Calculated properties

zinc-blende GeSi in No. 216, Cr on the Si site (CrSi), ordered model, neutral, 2 unpaired electrons, 1e20 defects/cm³, 300 K, relaxation-time approximation by HSE06 (partly with r²SCAN force constants) + T-matrix and Boltzmann transport (remark: the same calculation in r2SCAN missed its lab check; leaves out scattering by the defect's spin or reorientation; from a small supercell, whose images affect the defect strongly; the real, disordered material conducts heat much less well) => phonon frequency (below which 50% of the heat is carried) 1.4 THz, phonon mean free path (below which 50% of the heat is carried) 800 nm
gaseous Hf(MeCp)2, name: bis(methylcyclopentadienyl)hafnium by ωB97M-V//ωB97X-D3(BJ) (remark: a ground state's spin is unsure; more diffuse functions might bind the anion more) => change in the anion's energy on relaxing from the neutral's geometry -0.01 eV
elemental silicon, interstitial Ti atom (Ti_{i}), net spin 2 μB at charge +2 and 3 μB at charge +1 by DD-r²SCAN (remark: this level is far from its measurements; such values missed their lab check) => relaxation energy (charge +2, from the geometry of charge +1) 0.06 eV, Huang Rhys factor (charge +2, from the geometry of charge +1) 2.2, effective phonon energy (charge +2, along the +2/+1 configuration coordinate) 27 meV, relaxation energy (charge +1, from the geometry of charge +2) 0.06 eV, Huang Rhys factor (charge +1, from the geometry of charge +2) 2.2, effective phonon energy (charge +1, along the +2/+1 configuration coordinate) 28 meV
Rh_4 supported on β-Si3N4 (10-10) with 4.5 NH2 per nm² and 4.5 NH per nm², unreacted with the surface by rev-vdW-DF2 (remark: the same calculation in r2SCAN+rVV10 missed its lab check; may include a change of the surface itself; an atom lies within the surface; a lower flat form between the capping groups may have been missed; the flat form isn't level) => energy of the heaped or upright form less the flat-lying form -0.75 eV
hexagonal lanthanum sesquioxide, Ti on the La site (TiLa) by r²SCAN with HSE06 band edges (remark: a further charge may be stable; this method missed its lab check) => highest stable charge 1 e
SiCH3(a) → CH3(a) + Si(a) on the Ni(111) facet by r²SCAN+rVV10//rev-vdW-DF2 (remark: the same calculation in rev-vdW-DF2 missed its lab check) => activation barrier from the adsorbed reactant 1.46 eV
reaction NH3* → NH2* + H* on Ru(0001) precovered with 1.9 chd per nm², 1.59 nm² cell, chd: 1,3-cyclohexadiene by rev-vdW-DF2 (remark: this method missed its lab check on clean surfaces' barriers; the clean surface's cell may differ in width) => energy of the transition state less that on the clean surface, both relative to the gas 0.18 eV
structurally rearranged OH-functionalized amorphous Al2O3 surface following OH-to-Cl ligand exchange at 3.6 nm⁻², 1.11 nm² cell by r²SCAN+rVV10 (remark: a rebuilt layer, which a real surface needn't reach; one patch of a glass that a learned potential made) => shift of the vacuum level from the unmodified surface (against the potential deep in the slab) 2.35 eV
aqueous conversion of [Zn(C4H5O6)(H2O)4]⁺ (octahedral, singlet, ligand bound by 1 alcohol OH and 1 carboxyl O, protonated at alcohol O, carboxyl O and coordinated alcohol O) to [Zn(C4H5O6)(H2O)3]⁺ (trigonal bipyramidal, singlet, ligand bound by 1 alcohol OH and 1 carboxyl O, protonated at alcohol O, carboxyl O and coordinated alcohol O), balanced by liquid water; ligand, in any protonation state: L-tartrate by ωB97M-V/SMD//B3LYP-D4 with no outer waters (remark: not checked against measurements) => standard Gibbs energy change at 25 °C 21.5 kJ/mol
glassy In2O3, O atom (neighbours In at 2.11 Å (which has 5 O), In at 2.15 Å (5 O), In at 2.27 Å (6 O), In at 2.36 Å (6 O)), defect-free, quenched sample 1 by r²SCAN ΔSCF (remark: not checked against measurements; a learned potential made the glass) => core-level O 1s binding-energy shift (relative to its element's mean in the defect-free film) 0.09 eV
a-HfO2/a-InGa3Zn2O8 stack, Zn atom (bonded to 4 O at 1.88 to 2.13 Å; 2.2 Å from the defect's centre; 4.3 Å into the amorphous InGa3Zn2O8 from the interface) at an O vacancy (charge +2; 2.5 Å into the amorphous InGa3Zn2O8 from the interface) in a stack by PBEsol ΔSCF on HSE06 geometries (remark: atoms' shifts narrowly missed their lab check; one small model of the interface; includes a wider rearrangement of the stack) => core-level Zn 2p binding-energy shift (relative to the same atom without the defect) 0.93 eV, initial-state part of the Zn 2p shift (relative to the same atom without the defect) 0.94 eV, final-state (screening) part of the Zn 2p shift (relative to the same atom without the defect) -0.01 eV
gaseous IrClBr3, name: tribromochloroiridium by ωB97X-D3(BJ) (remark: a ground state's spin is unsure) => Hirshfeld charge on the Ir atom 0.29 e, Hirshfeld charge on the Cl atom -0.14 e, least positive Hirshfeld charge on one Br atom -0.10 e, most positive Hirshfeld charge on one Br atom -0.03 e, Hirshfeld spin population on the Ir atom 0.61, Hirshfeld spin population on the Cl atom 0.14
gaseous SbH2Ph⁺, doublet, cation of: dihydrido(phenyl)antimony by ωB97X-D3(BJ) => Sb-H distance (center to ligand) 1.678 Å, Sb-C distance (center to ligand) 2.052 Å, C-Sb-H angle 109 degrees, H-Sb-H angle 107 degrees
8-formula-unit anatase TiO2 cell containing 1 substitutional Ca_Ti and 2 interstitial H_i, lowest arrangement found, stress-free, space group P1, the ideal anatase cell's axes a ≤ b by DFT (PBEsol) (remark: the same calculation in PBEsol on the r2SCAN+rVV10 structure missed its lab check) => optical permittivity along a 5.96, optical permittivity along b 5.74, optical permittivity along c 5.43
an isolated pair of neutral Cr and Pt atoms, lowest electronic state found, relative to the separate atoms by scalar-relativistic CCSD(T) (remark: not checked against measurements) => interaction energy (0.8 Å apart) 407.4 eV, interaction energy (0.9 Å apart) 239.6 eV
bulk non-polar orthorhombic (Pbcn) Hf0.5Zr0.5O2 by LDA on r²SCAN+rVV10 geometries (remark: not checked against measurements) => energy relative to the bulk monoclinic (P21/c) phase 194.3 meV per cation
magnesium- and hafnium-codoped wurtzite Al0.67Sc0.33N, with 2.08% and 2.08% of cation sites occupied, respectively, stress-free, one quasi-random Al30Sc16HfMgN48 cell, uniform polarization reversal through the layered hexagonal structure by r²SCAN+rVV10 (remark: not checked against measurements) => switching barrier 68.7 meV per formula unit, energy of the reversed state relative to the start, with the dopants left in place 4.6 meV per formula unit, spontaneous polarization (half the charge switched along c) 107.0 μC/cm²
Ge-doped 3C-SiC (F-43m, 7.6×10²⁰ cm⁻³, 1.56% of Si sites substituted), periodic array of neutral dopants, at the undoped r2SCAN lattice, no spin-orbit coupling by HSE06 on r²SCAN geometries (remark: not checked against measurements) => number of free carriers per dopant in the host's bands 0.00, calculated band gap of the undoped host 2.223 eV, calculated gap between the doped cell's filled and empty bands (at the sampled k-points) 2.228 eV
the gas-phase reaction Mo(CO)5(NMe3) → Mo(CO)4(NMe3) + CO by PBE0-D3(BJ) => Mo-C distance to the leaving ligand in the reactant 2.039 Å, total Wiberg-Mayer bond order to the leaving ligand 0.83, relaxed force constant of the bond that breaks 205 N/m, Bader charge on the leaving ligand in the reactant -0.28 e, electronic dissociation energy to unrelaxed fragments 191 kJ/mol
second transition state in the aqueous cleavage of the Ti-N bond of Ti(OOH)(OH)2-NHTi(OH)3 (a cluster model of titanium nitride in peroxide) by H3PO4, 3 further explicit waters, etchant at 1 mol/L, a path on which the metal first binds the new group; at this point: H transfer by B3LYP-D4/C-PCM => Ti-N distance (bond to the leaving group) 2.172 Å, magnitude of the imaginary frequency 639 cm-1
stack of orthorhombic Hf0.5Zr0.5O2 between W(001) electrodes, interface 1 by r2SCAN meta-GGA (remark: one small model of the interface) => areal density of W-Hf bonds from electrode to oxide 4.5 per nm², mean length of W-Hf bonds from electrode to oxide 3.31 Å, areal density of W-O bonds from electrode to oxide 9.8 per nm², mean length of W-O bonds from electrode to oxide 2.09 Å
gaseous WCl2 by ωB97M-V//PBE0-D3(BJ) (remark: a ground state's spin is unsure) => ground-state spin multiplicity 5
amorphous ternary oxide containing gallium and zinc in a mole ratio of 5 to 1, Ga atom (neighbours O at 1.89, 1.90, 1.92, 2.04 and 2.07 Å; nearest metal Ga at 2.93 Å; 4.33 Å from the defect) at an O vacancy (charge +1; the missing O was bonded to 3 Ga; nearest metals Ga at 1.8 Å, Ga at 2.0 Å, Ga at 2.3 Å, Ga at 3.2 Å and Ga at 3.7 Å) by HSE06 on r²SCAN geometries (remark: a learned potential made the glass; this form is never the stable one in HSE06) => net s spin on the atom (in its PAW sphere) 0.003 electrons, net p spin on the atom (in its PAW sphere) 0.003 electrons, net d spin on the atom (in its PAW sphere) 0.001 electrons
migration of aluminum in the plane of the coincidence interface between Cu(111) and the N-terminated (111) face of TiN, matched at 4:3 surface cells, rotated by 30°, TiN strained by -2.4% and -2.4% by r2SCAN meta-GGA (remark: this method missed its lab check; an idealized interface) => activation energy including any defect formation (along [-101]) 0.94 eV, activation energy including any defect formation (along [1-21]) 0.94 eV, activation energy in the easiest direction minus the bulk's -0.94 eV, activation energy in the easiest direction minus the bulk's, plus the segregation energy -1.44 eV